DFT results

compound & space group & system & theory & volume [Å³/atom] \\
\hline
Mg2PbSe4 & I-42m & - & PET-OMat-S (machine-learned potential) & 30 \\
AcAg2BSe3S & P1 & - & PBEsol & 21 \\
InAl2GaAs2Sb2 & Pm & -0.75% biaxial strain in the (010) plane & PBEsol & 27 \\
Na4Ag2Br5Cl & Cmmm & - & PBEsol & 24 \\
Y3Sc2GaN6 & C2/m & - & MACE-MPA-0 (machine-learned potential) & 13 \\
SrCaFe4Ge4 & Cmmm & - & r2SCAN+rVV10 & 18 \\
B2BrI5 & Pm & under 2 GPa pressure & r2SCAN+D3(BJ) & 32 \\
MgLiCuSnS4 & I-4 & biaxial ε_∥ = +2%, (001) plane & PBEsol & 21 \\
Cs2PbBr4 & C2/m & biaxial ε_∥ = -2%, (010) plane & r²SCAN & 40 \\
K2OsZnC6N6 & Fm-3m & - & r²SCAN & 19 \\
Cs2Na2MgZnO4 & C2 & - & r²SCAN & 17 \\
Y2PdAg & P4/mmm & - & PBEsol & 22 \\